Calculated properties

We ran hybrid DFT (HSE06) on C on N's site next to a vacancy of N in β-Si3N4 (P63/m) (charge -1, spin 1/2, on the N site with 3 Si at a mean 1.73 Å and the N site with 3 Si at a mean 1.74 Å, about Cs symmetry, nucleus: N with 3 Si at 1.72 to 1.77 Å, 4.22 Å from the atom with the most spin, mean of 2 alike) and found that its smallest-magnitude principal value of the ¹⁴N hyperfine tensor is 7.31 MHz, its ¹⁴N principal hyperfine coupling constant (middle by magnitude) is 7.36 MHz, its largest-magnitude principal component of the nitrogen-14 hyperfine interaction is 11.0 MHz and its part of the ¹⁴N hyperfine constant a_iso due to core-electron spin polarization is -0.97 MHz.